First-principles data

When Zr4C3As (10-10) in #194 is calculated with r2SCAN, the work function φ is 3.9 eV. When Fe6Ni7Al14 in #148 is calculated with r2SCAN, the shear modulus G is 104 GPa and the E is 246 GPa. When Nb2CoOsSn2 (211) in #122 is calculated with r2SCAN, the γ_surf is 2.0 J m-2. We ran r2SCAN on Ta6Au3N2 in #12 and found that its formation energy per atom is -0.5 eV per atom.